| crystal | case | method | remark | Cl 2p3/2 core ionization energy (relative to the vacuum level of the surface with no adsorbate, calibrated using one experimental peak) [eV] |
|---|---|---|---|---|
| clean Si(111)(2×2), adatom–rest-atom model | Cl atom (in Cl3Si; bonded to Si; one of 3 alike) of reacted SiCl4 (split into Cl3Si (on Si) and Cl (on Si)), surface concentration Γ = 0.65 nm⁻² | PBEsol ΔSCF on r2SCAN+rVV10 geometries | its lab check passed, but had no case like this; the real surface's full reconstruction is left out; other products may be lower | 204.57 |
| AlN(10-10) with 1 ML of NH2 on Al and 1 ML of H on N (1 ML = one per top-layer atom of that element) | Cl atom (bonded to Al; accepting 3 H bonds from N; one of 2 alike) of intact adsorbed AlCl3, surface concentration Γ = 1.08 nm⁻² | PBEsol ΔSCF on r2SCAN+rVV10 geometries | its lab check passed, but had no case like this | 202.22 |